[r2SCAN meta-GGA] tetragonal ScIrSi3 (I4mm): plasma energy = 4.01 eV, √⟨v_F²⟩ = 6.17 ×10⁵ m/s, ρ·λ = 19.8 ×10⁻¹⁶ Ω m², ħω_p,min = 3.85 eV, ωp,max = 4.09 eV, resistivity × MFP along the best axis = 18.7 ×10⁻¹⁶ Ω m²